SCAN+rVV10 run on (001) Pt₈Ge surface (#139), 4.0 Å film (remark: doubtful) finished: density of states within about 0.2 eV of the Fermi level = 1.161 states/eV per atom
DFT-PBEsol run on Ir2Co (C2/m), (100) surface, 18.6 Å film finished: density of states within about 0.2 eV of the Fermi level = 1.271 states/eV per atom, spin polarisation near the Fermi level = -6.60 %, largest spin moment on one atom = 1.471 μB
DFT-r2SCAN run on (100) TaSn₂ surface (#70), 7.0 Å film finished: density of states within about 0.2 eV of the Fermi level = 0.600 states/eV per atom
DFT-PBEsol run on (010) Sc₃Ru₂Co surface (#65), 6.6 Å film finished: density of states within about 0.2 eV of the Fermi level = 1.173 states/eV per atom
DFT-HSE06 run on (101̄0) Ti₅Ni₇ surface (#164), 12.4 Å film finished: density of states within about 0.2 eV of the Fermi level = 0.673 states/eV per atom
LDA (VWN) run on (101) Rh₂Pt surface (#139), 10.5 Å film finished: density of states within about 0.2 eV of the Fermi level = 1.611 states/eV per atom
DFT-r2SCAN run on (110) MgRuNiAl surface (#216), 16.8 Å film (remark: doubtful) finished: density of states within about 0.2 eV of the Fermi level = 0.550 states/eV per atom
DFT-PBEsol run on (001) LuNiAl₂ surface (#63), 6.8 Å film finished: density of states within about 0.2 eV of the Fermi level = 0.742 states/eV per atom
HSE12s run on (101̄0) Ca₂RhAl₃ surface (#194), 14.4 Å film finished: density of states within about 0.2 eV of the Fermi level = 0.429 states/eV per atom
DFT-PBEsol run on Cr₂Rh₃Pt₄ (#12) (remark: not the ground state) finished: density of states within about 0.2 eV of the Fermi level = 1.207 states/eV per atom, spin polarisation near the Fermi level = 14.13 %, largest spin moment on one atom = 1.785 μB
r2SCAN+D3(BJ)-ATM run on IrO3 (R-3c), (11-20) surface, 7.2 Å film finished: density of states within about 0.2 eV of the Fermi level = 0.490 states/eV per atom
TASK run on TiRh3 (P63/mmc), (10-11) surface, 9.5 Å film finished: density of states within about 0.2 eV of the Fermi level = 0.824 states/eV per atom
DFT (LDA) run on SrScSn (#129) finished: density of states within about 0.2 eV of the Fermi level = 1.474 states/eV per atom
rVV10 run on Zr₂PS₂ (#166), nanosheet, 2 layers finished: density of states within about 0.2 eV of the Fermi level = 0.405 states/eV per atom
DFT-PBEsol run on CaNi2Ga2 (P4/nmm), (100) surface, 4.1 Å film (remark: doubtful) finished: density of states within about 0.2 eV of the Fermi level = 0.399 states/eV per atom
DFT-r2SCAN run on (100) ZrPd₃ surface (#139), 7.9 Å film finished: density of states within about 0.2 eV of the Fermi level = 0.429 states/eV per atom